compound; symmetry; case; theory; remark; substitution energy [eV]
intermetallic Au₂Sn₃; R3̄c, rhombohedral; Cd on the Au site (Cd_Au), sublattice concentration 1/12; r2SCAN meta-GGA; -; 0.7
ZrTiSe₂Te₂; -; Br on the Te site (Br_Te) (site 4 of 4) in a sheet, sublattice concentration 1/12; r2SCAN meta-GGA; -; -1.1
hexagonal GaS; -; Si on the S site (Si_S), sublattice concentration 1/16; rVV10; -; 3.3
Zn2In2S5; R3m; Ag substituting for Zn (site 1 of 2), 1 in 8; r2SCAN+D3(BJ); -; 1.6
Cd₃ZnS₃Te; P1, triclinic; Sb on the Cd site (Sb_Cd) (site 2 of 6), sublattice concentration 1/12; PET-OMat-S (machine-learned potential); -; 1.8
Mg5PdAl; P4/mmm; Cu substituting for Mg (14-fold site), 1 in 20; r2SCAN+rVV10; -; 0.5
Mg₃Cd₃Se₅Te; P3m1, trigonal; P on the Se site (P_Se) (site 5 of 5), sublattice concentration 1/20; r2SCAN meta-GGA; -; 3.0
zinc nitride (Zn₃N₂); Ia3̄, cubic; Li on the Zn site (Li_Zn), sublattice concentration 1/24; DFT (PBEsol); -; -0.5
stannite Cu₂ZnSiSe₄; -; Ga on the Zn site (Ga_Zn), sublattice concentration 1/4; rMS-RPBEl; -; 1.0
bismuth indium selenide (Bi₃InSe₆); Cmc2₁, orthorhombic; Sn on the In site (Sn_In), sublattice concentration 1/4; HSE06 hybrid DFT; -; 1.1
indium gallium phosphide (InGa₇P₈); Amm2, orthorhombic; As on the P site (As_P) (site 3 of 4), sublattice concentration 1/16; DFT-LDA; doubtful: it includes the strain energy of another functional's geometry; 0.2
Mg7Y3Ru; P63/mmc; La substituting for Y, 1 in 12; DFT (PBEsol); -; 0.1
Ti; P6/mmm, hexagonal; Co on a lattice site (Co_Ti) (11-fold site), sublattice concentration 1/36; MACE-MPA-0 (machine-learned potential); -; -0.4
LaCoO3; R-3c; Y substituting for La, 1 in 8; r2SCAN+SOC; -; 0.1
intermetallic PdNiZn₅; P4/mmm, tetragonal; Fe on the Ni site (Fe_Ni), sublattice concentration 1/4; r2SCAN meta-GGA; doubtful; 1.1
intermetallic Mg₁₄InGa; P4/mmm, tetragonal; Al on the Ga site (Al_Ga), sublattice concentration 1/4; optB88-vdW; doubtful: it includes the strain energy of another functional's geometry; 0.2
TiSiC2; P3m1; Ga substituting for Si, 1 in 9; r2SCAN meta-GGA; -; 2.1
α-Ge₃N₄; -; Cu on the Ge site (Cu_Ge) (site 2 of 2), sublattice concentration 1/12; r2SCAN+rVV10; doubtful: it includes the strain energy of another functional's geometry; 5.0
intermetallic MgSc₂In; Cmcm, orthorhombic; Cd on the In site (Cd_In), sublattice concentration 1/12; r2SCAN meta-GGA; -; 0.7
TiTa3Nb2C3; P3m1; Mo substituting for Ta (site 1 of 3), 1 in 12; HSE06 hybrid DFT; -; 0.8
zirconium platinum antimonide (Zr₆PtSb₂); P31m, trigonal; Bi on the Sb site (Bi_Sb), sublattice concentration 1/12; HSE06 hybrid DFT; -; 1.0
BeZn3S4; P-43m; Ga substituting for Zn, 1 in 12; DFT-LDA; doubtful: it includes the strain energy of another functional's geometry; 1.9
intermetallic SrPt₆Ga₄; P6̄m2, hexagonal; Pb on the Ga site (Pb_Ga) (9-fold site), sublattice concentration 1/12; vdW-DF-cx; doubtful: it includes the strain energy of another functional's geometry; 2.5
TaW₃S₆Se₂; Pmm2, orthorhombic; Cl on the Se site (Cl_Se), sublattice concentration 1/4; rev-vdW-DF2; -; -0.8
copper zinc oxide (Cu₅ZnO₈); I4̄m2, tetragonal; Cd on the Cu site (Cd_Cu) (4-fold site), sublattice concentration 1/10; HSE06 hybrid DFT; doubtful: it includes the strain energy of another functional's geometry; -1.1
intermetallic SrMg₄Y₃; P4/mmm, tetragonal; Cd on the Mg site (Cd_Mg), sublattice concentration 1/16; DFT (PBEsol); -; -0.6
KInBr3; No. 147; Rb on the K site (9-fold site), substituted fraction x = 1/8; r2SCAN+D3(BJ)-ATM; doubtful: it includes the strain energy of another functional's geometry; -0.1
indium gallium aluminum phosphide (InGa₄Al₃P₈); P4̄2m, tetragonal; Sb on the P site (Sb_P) (next to 1 Al, 2 Ga and 1 In), sublattice concentration 1/16; HSE06 hybrid DFT; doubtful: it includes the strain energy of another functional's geometry; 1.1
magnesium vanadium oxide (MgVO₃); Cmcm, orthorhombic; In on the Mg site (In_Mg), sublattice concentration 1/6; r2SCAN meta-GGA; -; 4.6
intermetallic In₅Sn₃; P4/mmm, tetragonal; Ag on the In site (Ag_In) (site 1 of 3), sublattice concentration 1/20; r2SCAN+SOC; doubtful: it includes the strain energy of another functional's geometry; 0.2
kotulskite (PdTe); P6₃/mmc, hexagonal; Ta on the Pd site (Ta_Pd), sublattice concentration 1/16; r2SCAN meta-GGA; -; 0.8
intermetallic AgCu₂Al₄; I4mm, tetragonal; Mn on the Cu site (Mn_Cu) (next to 8 Al and 4 Cu), sublattice concentration 1/10; DFT-LDA; doubtful: it includes the strain energy of another functional's geometry; 0.3